Simulation summary

compound  symmetry  functional  width of the energy range where the principal components of Re ε differ in sign [eV]
Co3Ir  P63/mmc  DFT (r2SCAN)  0.00